Within mBJ, trigonal InSc2N3 [P3m1, trigonal] is found to have a conduction-band effective mass of 0.39 mₑ.
Within optB88-vdW, rhombohedral PbZrSe3 [R3m, rhombohedral] is found to have a formation energy per atom of -1.01 eV per atom.
tetragonal FeIr6Au [P4/mmm, tetragonal] was studied in PBE, where its magnetization M equals 0.38 Bohr magnetons per atom.
tetragonal AuIn [P4/mmm, tetragonal] (started as Cmmm) was studied in r2SCAN+rVV10, where its elastic modulus C11 equals 105.4 GPa, its elastic modulus C12 equals 83.72 GPa, its elastic modulus C13 equals 78.67 GPa, its elastic modulus C33 equals 150.9 GPa, its elastic modulus C44 equals 15.41 GPa and its ΔE relative to P4/mmm equals 1.84 meV atom⁻¹.